compound, symmetry, case, functional, electron affinity [eV]
InSbSeTe2, "R3m, #160", "two-dimensional (2D) nanosheet, 2L", DFT-LDA, 5.00